DFT results

Formula	Symmetry	System	Functional	Remark	Result
InGa7Se8	P3m1	-4.5% biaxial strain in the (0001) plane	HSE06@PBE	-	theoretical lowest direct bandgap 2.365 eV
Y5Si3C	P6_3/mcm, hexagonal	+3.6% uniaxial strain along [1-100], other dimensions held	DFT-r2SCAN	doubtful: the average over energy may be far from the value at the Fermi level itself, and can even change the other way	electronic density of states near the Fermi level (within about 0.4 eV) 0.505 states/eV per atom
Sn4PbSe5	I4/mmm, tetragonal	+0.8% biaxial strain in the (001) plane	LAK	-	theoretical electronic band gap 0.5 eV
EuGa4Al8	I4/mmm	-	PBE+U	-	unit cell dimension a 9.269 Å; c-axis lattice parameter 5.702 Å